* trigonal In3PAsSb (#156): WC (remark: doubtful: it includes the strain energy of another functional's geometry) formation energy -0.12 eV atom⁻¹
* tetragonal Hf3MoRu2 (#123): PBEsol+DMFT highest long-lived on-site d-electron moment in the paramagnetic (PM) phase 0.228 μB, largest instantaneous d-electron local moment 1.771 μB, mass enhancement factor 1.116
* orthorhombic V3Ru (#71), lattice parameters set to Nb3Ru values: r²SCAN (remark: without LO-TO splitting) highest optical phonon frequency at Γ 233 cm-1
* Ni5AuAg2 (Fmm2): GGA-PBEsol formation energy 0.22 eV atom⁻¹
* orthorhombic Ir2CuZn3 (#65): PET-OMAD-S (machine-learned potential) volume per atom 13.1 A^3/atom
* tetragonal Fr2NbSeCl5 (#107), uniaxial ε_[001] = +3%, ε_⊥ = 0: HSE calculated minimum direct band gap 2.796 eV
* Ba5Sb4O15 (P-3m1): N12-SX calculated minimum direct band gap 1.151 eV
* tetragonal Cu3PSe4 (#121): optPBE-vdW second-order elastic constant C44 34.10 GPa, ν_H 0.324, polycrystalline P-wave velocity 4.233 km/s, shear sound speed (polycrystalline) 2.162 km/s, Debye temperature derived from elastic moduli 258.7 K